DFT results

## bixbyite indium(III) oxide [Ia-3], Si_In-Al_In
HSE results
remark: the host may rearrange around Al_In–Si_In(+3)
charge-state transition level (3+/2+) referenced to the VBM: 0.22 eV
charge-state transition level (3+/2+) under the CBM: 2.38 eV

## Cd2Si2AsP3 [C2], O_P, Wyckoff position 4c at (0.25, 0.24, 0.3)
HSE results
charge-state transition level (1+/1−) referenced to the VBM: 1.56 eV
charge-state transition level (1+/1−) under the CBM: 0.35 eV

## wurtzite gallium(III) nitride [P63mc], F_i-P_N
r²SCAN results
charge-state transition level (3+/1+) referenced to the VBM: 0.34 eV
charge-state transition level (1+/1−) referenced to the VBM: 0.88 eV

## MgO [Fm-3m], B on Mg's site next to F on O's site
HSE results
remark: B_Mg–F_O(-2) can rearrange into a lower defect; B_Mg–F_O can rearrange into a lower defect; at or just beyond a band edge in HSE06
charge-state transition level (1−/2−) referenced to the VBM: 6.60 eV
charge-state transition level (1−/2−) under the CBM: -0.06 eV

## hafnia [Pca21], Ta_Hf-Si_Hf
HSE results
remark: some electrons of Si_Hf–Ta_Hf(-6) may be the host's own; Si_Hf–Ta_Hf(-6) may not be converged; some electrons of Si_Hf–Ta_Hf(-7) may be the host's own; Si_Hf–Ta_Hf(-7) may not be converged; the host may rearrange around Si_Hf–Ta_Hf(-6)
charge-state transition level (6−/7−) referenced to the VBM: 5.85 eV
charge-state transition level (6−/7−) under the CBM: 0.24 eV

## Ba3(AsO4)2 [R-3m], K on Ba's site, site 6c at 0 0 0.21
r2SCAN with HSE06 band edges results
remark: further charges may be stable
acceptor ionization energy (0/1−): 1.34 eV
charge-state transition level (0/1−) under the CBM: 4.94 eV

## MgPdPt2O6 [Cmmm], N_O, Wyckoff site 8p, x = 0.21, y = 0.37, z = 0
DD-RSH-CAM results
acceptor ionization energy (0/1−): 1.54 eV
charge-state transition level (0/1−) under the CBM: 1.10 eV

## beta-gallium(III) oxide, F_O-C_O
PBE0 results
remark: the host may rearrange around C_O–F_O(+3)
charge-state transition level (3+/1+) referenced to the VBM: 2.45 eV